Simulation summary

When a surface Mo atom (bonded to 10 Mo, and to Sn of the adsorbate; level with the adsorbate-free surface's top heavy atom) beside reacted SnCl4 (split into Sn (on Mo) and 4 × Cl (on Mo)) on clean Mo(110) (coverage 0.89 per nm²) is calculated with r2SCAN+rVV10 (remark: other products may be lower), the shortest Mo–Mo bond length is 2.61 Å, the max. Mo-Mo bond distance is 3.24 Å and the Mo–Sn bond length to the adsorbate is 2.72 Å.